Relaxed structures from a DFT study of the step SiMe3(NMe2) → SiMe3* + NMe2* on Ru(0001), with a quarter layer of O in hcp hollows (2×2)

They can include metastable forms, forms that only their symmetry keeps from distorting, and reference structures, such as a clean host or a free molecule. Many lattices were held, and may come from another functional. Learned potentials proposed many of the starting structures, and made any amorphous part.

A slab (5 C, 15 H, 1 N, 4 O, 64 Ru and 1 Si atoms), relaxed in r2SCAN+rVV10 with the first 32 atoms held:
90
Lattice="10.788 0 0 -5.394 9.3427 0 0 0 21" pbc="T T F"
Ru 0 1.557 4.75
Ru 2.697 1.557 4.75
Ru 5.394 1.557 4.75
Ru 8.091 1.557 4.75
Ru -1.348 3.893 4.75
Ru 1.348 3.893 4.75
Ru 4.045 3.893 4.75
Ru 6.743 3.893 4.75
Ru -2.697 6.228 4.75
Ru 0 6.228 4.75
Ru 2.697 6.228 4.75
Ru 5.394 6.228 4.75
Ru -4.045 8.564 4.75
Ru -1.348 8.564 4.75
Ru 1.348 8.564 4.75
Ru 4.045 8.564 4.75
Ru 1.348 0.779 6.876
Ru 4.045 0.779 6.876
Ru 6.743 0.779 6.876
Ru 9.44 0.779 6.876
Ru 0 3.114 6.876
Ru 2.697 3.114 6.876
Ru 5.394 3.114 6.876
Ru 8.091 3.114 6.876
Ru -1.348 5.45 6.876
Ru 1.348 5.45 6.876
Ru 4.045 5.45 6.876
Ru 6.743 5.45 6.876
Ru -2.697 7.786 6.876
Ru 0 7.786 6.876
Ru 2.697 7.786 6.876
Ru 5.394 7.786 6.876
Ru 2.692 1.525 9.024
Ru 8.093 1.535 9.035
Ru 0.016 1.561 8.966
Ru 5.401 1.553 8.972
Ru -1.328 3.886 9.018
Ru 1.32 3.905 9.022
Ru 4.056 3.912 9.014
Ru 6.74 3.905 9
Ru -2.694 6.216 9
Ru 0.017 6.2 8.993
Ru 2.697 6.217 8.972
Ru 5.395 6.194 9
Ru -4.03 8.577 9.012
Ru -1.364 8.588 8.989
Ru 1.37 8.582 9.028
Ru 4.029 8.571 9.03
Ru 2.691 3.116 11.018
Ru 5.398 3.115 11.049
Ru 8.098 3.155 11.03
Ru -0.052 7.756 11.009
Ru 5.421 7.784 11.018
Ru 1.452 0.733 11.113
Ru 6.838 0.725 11.134
Ru 9.365 0.742 11.117
Ru 3.974 0.768 11.104
Ru 0.006 3.217 11.124
Ru -1.305 5.45 11.085
Ru 1.306 5.398 11.11
Ru 6.683 5.416 11.118
Ru -2.658 7.802 11.062
Ru 2.694 7.871 11.111
Ru 4.149 5.407 11.187
O 5.41 1.519 12.292
O 0.017 1.558 12.25
O 2.666 6.253 12.289
O -1.309 7.049 12.619
N 5.453 5.546 12.872
H 5.715 7.717 12.968
H 5.387 3.501 13.466
C 5.367 6.829 13.565
C 5.278 4.5 13.89
H 4.35 7.03 13.922
H 4.277 4.583 14.337
Si -1.169 7.179 14.284
H 1.061 8.239 14.275
H 3.782 0.256 14.365
H -2.826 5.376 14.414
H 1.208 6.48 14.354
H 6.064 6.845 14.416
H -3.131 8.711 14.467
H 6.024 4.616 14.686
C 0.63 7.334 14.719
H -1.226 4.771 14.817
C -2.089 8.713 14.8
C -1.91 5.613 14.964
H 0.758 7.397 15.805
H -2.08 8.829 15.89
H -2.149 5.679 16.03

A slab (5 C, 15 H, 1 N, 4 O, 64 Ru and 1 Si atoms), relaxed in rev-vdW-DF2 with the first 32 atoms held:
90
Lattice="10.788 0 0 -5.394 9.3427 0 0 0 21" pbc="T T F"
Ru 0 1.557 4.75
Ru 2.697 1.557 4.75
Ru 5.394 1.557 4.75
Ru 8.091 1.557 4.75
Ru -1.348 3.893 4.75
Ru 1.348 3.893 4.75
Ru 4.045 3.893 4.75
Ru 6.743 3.893 4.75
Ru -2.697 6.228 4.75
Ru 0 6.228 4.75
Ru 2.697 6.228 4.75
Ru 5.394 6.228 4.75
Ru -4.045 8.564 4.75
Ru -1.348 8.564 4.75
Ru 1.348 8.564 4.75
Ru 4.045 8.564 4.75
Ru 1.348 0.779 6.876
Ru 4.045 0.779 6.876
Ru 6.743 0.779 6.876
Ru 9.44 0.779 6.876
Ru 0 3.114 6.876
Ru 2.697 3.114 6.876
Ru 5.394 3.114 6.876
Ru 8.091 3.114 6.876
Ru -1.348 5.45 6.876
Ru 1.348 5.45 6.876
Ru 4.045 5.45 6.876
Ru 6.743 5.45 6.876
Ru -2.697 7.786 6.876
Ru 0 7.786 6.876
Ru 2.697 7.786 6.876
Ru 5.394 7.786 6.876
Ru 2.693 1.528 9.029
Ru 8.093 1.538 9.039
Ru 0.014 1.559 8.975
Ru 5.4 1.553 8.977
Ru -1.332 3.886 9.025
Ru 1.324 3.903 9.026
Ru 4.052 3.911 9.02
Ru 6.742 3.903 9.006
Ru -2.695 6.215 9.007
Ru 0.015 6.203 8.998
Ru 2.697 6.218 8.981
Ru 5.394 6.196 9.006
Ru -4.031 8.575 9.02
Ru -1.363 8.586 8.996
Ru 1.367 8.58 9.033
Ru 4.029 8.569 9.035
Ru 2.692 3.116 11.035
Ru 8.097 3.153 11.047
Ru -0.049 7.756 11.027
Ru 5.419 7.786 11.033
Ru 1.447 0.737 11.125
Ru 6.832 0.727 11.145
Ru 9.366 0.743 11.131
Ru 3.978 0.77 11.116
Ru 5.396 3.108 11.06
Ru 0.006 3.207 11.136
Ru -1.31 5.449 11.098
Ru 1.308 5.398 11.121
Ru 6.687 5.416 11.134
Ru -2.662 7.796 11.077
Ru 2.691 7.865 11.121
Ru 4.145 5.406 11.204
O 5.41 1.515 12.326
O 0.013 1.553 12.282
O 2.663 6.252 12.318
O -1.305 7.049 12.635
N 5.459 5.546 12.889
H 5.707 7.734 12.978
H 5.403 3.49 13.483
C 5.373 6.834 13.584
C 5.305 4.496 13.914
H 4.351 7.029 13.957
Si -1.126 7.204 14.317
H 1.078 8.357 14.265
H 3.743 0.279 14.387
H 4.308 4.582 14.39
H 1.293 6.59 14.365
H 6.086 6.856 14.432
H -3.151 8.68 14.526
H -2.758 5.353 14.584
H 6.078 4.612 14.697
C 0.682 7.434 14.725
H -1.098 4.774 14.809
C -2.096 8.719 14.84
C -1.786 5.606 15.036
H 0.811 7.514 15.819
H -2.066 8.839 15.937
H -1.912 5.663 16.13

A slab (5 C, 15 H, 1 N, 4 O, 64 Ru and 1 Si atoms), relaxed in PBEsol with the first 32 atoms held:
90
Lattice="10.788 0 0 -5.394 9.3427 0 0 0 21" pbc="T T F"
Ru 0 1.557 4.75
Ru 2.697 1.557 4.75
Ru 5.394 1.557 4.75
Ru 8.091 1.557 4.75
Ru -1.348 3.893 4.75
Ru 1.348 3.893 4.75
Ru 4.045 3.893 4.75
Ru 6.743 3.893 4.75
Ru -2.697 6.228 4.75
Ru 0 6.228 4.75
Ru 2.697 6.228 4.75
Ru 5.394 6.228 4.75
Ru -4.045 8.564 4.75
Ru -1.348 8.564 4.75
Ru 1.348 8.564 4.75
Ru 4.045 8.564 4.75
Ru 1.348 0.779 6.876
Ru 4.045 0.779 6.876
Ru 6.743 0.779 6.876
Ru 9.44 0.779 6.876
Ru 0 3.114 6.876
Ru 2.697 3.114 6.876
Ru 5.394 3.114 6.876
Ru 8.091 3.114 6.876
Ru -1.348 5.45 6.876
Ru 1.348 5.45 6.876
Ru 4.045 5.45 6.876
Ru 6.743 5.45 6.876
Ru -2.697 7.786 6.876
Ru 0 7.786 6.876
Ru 2.697 7.786 6.876
Ru 5.394 7.786 6.876
Ru 2.693 1.526 9.002
Ru 8.093 1.536 9.012
Ru 0.015 1.56 8.953
Ru 5.399 1.552 8.954
Ru -1.33 3.887 8.997
Ru 1.322 3.905 9
Ru 4.055 3.91 8.994
Ru 6.741 3.902 8.98
Ru -2.695 6.216 8.981
Ru 0.016 6.202 8.973
Ru 2.696 6.219 8.956
Ru 5.395 6.197 8.976
Ru -4.029 8.576 8.996
Ru -1.363 8.587 8.972
Ru 1.366 8.58 9.008
Ru 4.03 8.571 9.01
Ru 2.69 3.116 10.985
Ru 5.398 3.112 11.017
Ru 8.097 3.155 10.995
Ru -1.308 5.455 11.049
Ru -2.65 7.799 11.028
Ru -0.056 7.753 10.984
Ru 5.416 7.782 10.996
Ru 1.446 0.74 11.074
Ru 6.83 0.73 11.092
Ru 9.364 0.744 11.078
Ru 3.978 0.773 11.066
Ru 0.006 3.211 11.083
Ru 1.307 5.398 11.07
Ru 4.146 5.408 11.137
Ru 6.681 5.411 11.071
Ru 2.689 7.87 11.074
O 5.411 1.523 12.249
O 0.01 1.559 12.201
O 2.669 6.251 12.236
O -1.312 7.04 12.573
N 5.459 5.562 12.794
H 5.88 7.739 12.828
H 5.373 3.531 13.428
C 5.388 6.875 13.419
H 4.358 7.147 13.715
C 5.306 4.552 13.842
H 1.077 8.316 14.196
H 3.742 0.265 14.286
H 4.322 4.668 14.338
H 1.272 6.545 14.271
H 6.043 6.905 14.317
Si -1.132 7.193 14.254
H -3.144 8.668 14.511
H 6.1 4.669 14.607
H -2.819 5.408 14.584
H -1.171 4.764 14.735
C 0.675 7.393 14.651
C -2.075 8.715 14.779
C -1.816 5.622 14.991
H 0.815 7.457 15.745
H -1.999 8.859 15.871
H -1.891 5.686 16.09
